DFT results

1. BAl<sub>6</sub>P<sub>2</sub>As<sub>5</sub> [Imm2]: PET-OMAD-S (machine-learned potential) V/N 20.7 Å3/atom
2. Os<sub>3</sub>Ge [P6<sub>3</sub>/mmc]: MACE-MPA-0 (machine-learned potential) V/N 14.2 Å3/atom
3. Hf<sub>6</sub>CoGa<sub>2</sub> [P-62m]: DFT-r2SCAN V/N 19.0 Å3/atom
4. Ba<sub>2</sub>OsP<sub>2</sub> [I4/mmm]: MACE-MPA-0 (machine-learned potential) V/N 31.4 Å3/atom